First-principles data

According to DD-PBE0 on HSE06 geometries, the point defect Ti_Al in 2H-aluminium nitride (charge 0, spin 1/2, about Cs symmetry, nucleus: Al with 4 N at 1.86 to 1.90 Å, 3.17 Å from the atom with the most spin, mean of 2 alike) (remark: the isotropic part lacks core polarization) has an isotropic component of the aluminum-27 hyperfine interaction of 13.3 MHz and a ²⁷Al anisotropic hyperfine constant b (A∥ = a + 2b) of 1.05 MHz.